{"formula": "regular Hf atom (as a self-trapping site) near the interface of HfO2/SiO2 on Si(110)", "case": "0.5 Å into the amorphous SiO2 from interface 3, the second interface of SiO2 with HfO2, at a site bonded to 5 O, Fermi level at the VBM of Si", "xc": "r²SCAN", "remark": "one site in one model; not checked against measurements", "charge-state 0 formation energy measured from the as-built neutral site [eV]": 0.00}
{"formula": "anatase TiO2", "sg": "I41/amd", "case": "Cr on Ti's site, net spin 2 μB at charge 0 and 3 μB at charge -1", "xc": "DD-r2SCAN + one-dimensional multiphonon theory with HSE06 coupling", "remark": "the carrier changes its orbital on the way; other routes probably dominate; such values missed their lab check badly, and real capture can be far faster", "direct NMP electron capture cross section, 300 K, charge state 0 [cm²]": 5.3e-21}